TASK gives C_O with added H near the a-SiO<sub>2</sub>/a-InGaZnO<sub>4</sub> interface (2.2 Å deep in a-InGaZnO<sub>4</sub>, measured from interface 2) (remark: one site in one model; the glass itself may hold the carrier; the passivant doesn't stay bonded at the defect; includes a wider rearrangement of the stack; an unsure charge correction; the same calculation in HSE06 missed its lab check) an E<sub>t</sub> − E<sub>v</sub> (+7/-1), a-InGaZnO<sub>4</sub> of 1.99 eV.
r2SCAN meta-GGA predicts that C_O with added F near the a-Al<sub>2</sub>O<sub>3</sub>/a-InGaZnO<sub>4</sub> interface (6.3 Å deep in a-InGaZnO<sub>4</sub>, measured from interface 2) (remark: one site in one model; the glass itself may hold the carrier; includes a wider rearrangement of the stack; its depth differs with its charge; the same calculation in HSE06 missed its lab check) has an E<sub>t</sub> − E<sub>v</sub> (+5/+3), a-InGaZnO<sub>4</sub> of 1.22 eV.
HISS gives S-decorated O vacancy near the interface of amorphous HfO<sub>2</sub> on amorphous InGaZnO<sub>4</sub> (0.0 Å deep in a-HfO<sub>2</sub>, measured from interface 1) (remark: one site in one model; a metastable level in HSE06; includes a wider rearrangement of the stack; the same calculation in HSE06 missed its lab check) an E<sub>t</sub> − E<sub>v</sub> (+3/+2), a-InGaZnO<sub>4</sub> of 1.91 eV.